Calculated properties

With DFT (r2SCAN), we obtain for an O atom (bonded to 1 In, 1 Ga and 1 Zn; 3.75 Å from the defect) at interstitial H (charge +1; as a hydroxyl; nearest metals Zn at 2.3 Å, Zn at 2.4 Å, Zn at 2.5 Å, Ga at 2.6 Å and In at 2.9 Å) in amorphous InGaZnO4 quenched at 3 K/ps (remark: not checked against measurements; a learned potential made the glass; includes a lasting rearrangement of the glass; without the cell's charged background, about 0.2 eV higher per unit of positive charge; with the core hole its sign may differ) an initial-state ΔBE(O 1s) vs. the O mean in the defect-free film of 0.30 eV and a ΔE_B(O 1s, initial state) with respect to the same site in the defect-free cell of -0.01 eV. With DFT (r2SCAN), we obtain for an O atom (of a hydroxyl; neighbours Zn at 2.00 Å (which has 4 O), In at 2.16 Å (6 O), In at 2.29 Å (5 O); H at 1.010 Å; 1.01 Å from the defect) at interstitial H (charge -1; as a hydroxyl; nearest metals Zn at 2.5 Å, Zn at 2.6 Å, Zn at 2.6 Å, Ga at 2.7 Å and In at 2.7 Å) in a-InGaZnO (In:Ga:Zn = 2:1:3) (remark: not checked against measurements; a learned potential made the glass; it may ionize in a larger cell; metals trap two of the electrons, and in HSE06 such forms are almost never as stable as charge +1; without the cell's charged background, about 0.2 eV higher per unit of positive charge; with the core hole its sign may differ) an initial-state ΔBE(O 1s) vs. the O mean in the defect-free film of -0.04 eV and a ΔE_B(O 1s, initial state) with respect to the same site in the defect-free cell of -0.01 eV. Calculations on an O atom (bonded to 2 In and 1 Zn; 2.99 Å from the defect) at an O vacancy holding two H (charge 0; as two H on metals; the missing O was bonded to 1 In, 1 Ga and 1 Zn; nearest metals Ga at 1.7 Å, Zn at 2.1 Å, In at 2.2 Å, Zn at 3.4 Å and Ga at 3.5 Å) in a-InGaZnO (In:Ga:Zn = 2:1:2) with DFT (r2SCAN) (remark: not checked against measurements; a learned potential made the glass; with the core hole its sign may differ) yield an initial-state ΔBE(O 1s) vs. the O mean in the defect-free film of -0.20 eV and a ΔE_B(O 1s, initial state) with respect to the same site in the defect-free cell of -0.01 eV. Calculations on an O atom (bonded to 1 In, 1 Ga and 2 Zn; 2.83 Å from the defect) at an O vacancy (charge 0; the missing O was bonded to 1 In, 1 Ga and 2 Zn; nearest metals In at 1.7 Å, Zn at 1.9 Å, Zn at 2.2 Å, Ga at 2.6 Å and In at 3.6 Å) in amorphous In-Ga-Zn oxide (In:Ga:Zn = 3:2:1) with DFT (r2SCAN) (remark: not checked against measurements; a learned potential made the glass; includes a lasting rearrangement of the glass; with the core hole its sign may differ) yield an initial-state ΔBE(O 1s) vs. the O mean in the defect-free film of 0.46 eV and a ΔE_B(O 1s, initial state) with respect to the same site in the defect-free cell of -0.08 eV. Calculations on an O atom (bonded to 3 In; 3.69 Å from the defect) at interstitial H (charge -1; as a hydroxyl; nearest metals Zn at 2.4 Å, Zn at 2.7 Å, In at 2.7 Å, In at 2.9 Å and In at 2.9 Å) in a-InGaZnO (In:Ga:Zn = 3:1:1) with DFT (r2SCAN) (remark: not checked against measurements; a learned potential made the glass; metals trap two of the electrons, and in HSE06 such forms are almost never as stable as charge +1; includes a lasting rearrangement of the glass; without the cell's charged background, about 0.2 eV higher per unit of positive charge; with the core hole its sign may differ) yield an initial-state ΔBE(O 1s) vs. the O mean in the defect-free film of -0.55 eV and a ΔE_B(O 1s, initial state) with respect to the same site in the defect-free cell of -0.24 eV. With DFT (r2SCAN), we obtain for an O atom (neighbours In at 2.13 Å (which has 6 O), In at 2.13 Å (6 O), In at 2.14 Å (5 O), In at 2.45 Å (6 O)) in amorphous oxide of In and Ga in the atomic ratio 2:1 (defect-free, quenched sample 7) (remark: not checked against measurements; a learned potential made the glass) an initial-state ΔBE(O 1s) vs. the O mean in the defect-free film of 0.01 eV. With DFT (r2SCAN), we obtain for an O atom (bonded to 2 In and 1 Ga; 2.44 Å from the defect) at interstitial H (charge +1; as a hydroxyl; nearest metals In at 2.5 Å, In at 2.6 Å, In at 2.7 Å, Ga at 2.8 Å and Ga at 2.8 Å) in amorphous oxide of In and Ga in the atomic ratio 1:1 (remark: not checked against measurements; a learned potential made the glass; includes a lasting rearrangement of the glass; without the cell's charged background, about 0.2 eV higher per unit of positive charge; with the core hole its sign may differ) an initial-state ΔBE(O 1s) vs. the O mean in the defect-free film of 0.40 eV and a ΔE_B(O 1s, initial state) with respect to the same site in the defect-free cell of 0.19 eV. With DFT (r2SCAN), we obtain for an O atom (bonded to 3 In and 1 Zn; 2.63 Å from the defect) at interstitial H (charge +1; as a hydroxyl; nearest metals Zn at 2.3 Å, In at 2.4 Å, In at 2.4 Å, In at 2.6 Å and In at 3.7 Å) in amorphous In-Zn oxide (In:Zn = 5:1) (remark: not checked against measurements; a learned potential made the glass; without the cell's charged background, about 0.2 eV higher per unit of positive charge; with the core hole its sign may differ) an initial-state ΔBE(O 1s) vs. the O mean in the defect-free film of 0.64 eV and a ΔE_B(O 1s, initial state) with respect to the same site in the defect-free cell of 0.04 eV.